Calculated properties

We ran r2SCAN on orthorhombic Pd5Ni4 (space group Immm) (spin-polarized, FM) and found that its unit-cell edge length a is 2.717 Å, its unit cell dimension b is 8.085 Å, its c is 10.89 Å, its crystal density is 10.64 g/cm³ and its mean nearest-neighbor separation is 2.572 Å.

We ran r2SCAN on orthorhombic Cd3In2Al (space group Cmmm) (-2.4% equibiaxial strain in (001)) and found that its unit-cell edge length a is 5.112 Å, its unit cell dimension b is 17.12 Å, its c is 3.111 Å, its crystal density is 7.240 g/cm³, its mean nearest-neighbor separation is 2.956 Å and its shortest In–neighbor distance in the first coordination shell is 3.111 Å.